Co2CrNi5 (space group Pbam) by r2SCAN meta-GGA → electronic density of states at the Fermi level N(E_F) 1.10 per eV per atom
Ca2IrNi3Sn4 (space group P-4m2) by r2SCAN meta-GGA → electronic density of states at the Fermi level N(E_F) 0.45 per eV per atom
ordered SrRh2Sb0.5As1.5 (space group P-4m2) by r2SCAN meta-GGA → electronic density of states at the Fermi level N(E_F) 0.52 per eV per atom
AuCo2La5 (space group I4/mcm) by r2SCAN meta-GGA → electronic density of states at the Fermi level N(E_F) 0.72 per eV per atom
Al4NiPdSr2 (space group Amm2) by r2SCAN meta-GGA → electronic density of states at the Fermi level N(E_F) 0.42 per eV per atom
NbV2 (space group Fd-3m) by r2SCAN meta-GGA → electronic density of states at the Fermi level N(E_F) 1.80 per eV per atom
Sc3SiC (space group P4/mbm) by r2SCAN meta-GGA → electronic density of states at the Fermi level N(E_F) 0.50 per eV per atom
B2Co2La3N3 (space group I4/mmm) by r2SCAN meta-GGA → electronic density of states at the Fermi level N(E_F) 0.23 per eV per atom
NaAg2TcCl8 (space group P2/m) by r²SCAN+rVV10 → electronic density of states at the Fermi level N(E_F) 0.21 per eV per atom
S2Sc6Se3Sn (space group C2/m) by r2SCAN meta-GGA → electronic density of states at the Fermi level N(E_F) 0.40 per eV per atom
Cu10Sb3 (space group P63/m) by r2SCAN meta-GGA → electronic density of states at the Fermi level N(E_F) 0.21 per eV per atom
IrMoRh2 (space group Ama2) by r2SCAN meta-GGA → electronic density of states at the Fermi level N(E_F) 0.72 per eV per atom
ordered In3.5Ga1.5Sn (space group P2/m) by r2SCAN meta-GGA → electronic density of states at the Fermi level N(E_F) 0.42 per eV per atom
IrSc6Sn2 (space group P-62m) by r2SCAN meta-GGA → electronic density of states at the Fermi level N(E_F) 0.68 per eV per atom
IrMo2V5 (space group I4/mmm) by r2SCAN meta-GGA → electronic density of states at the Fermi level N(E_F) 0.47 per eV per atom
Rh2PtSn4 (space group R-3m) by r2SCAN meta-GGA → electronic density of states at the Fermi level N(E_F) 0.36 per eV per atom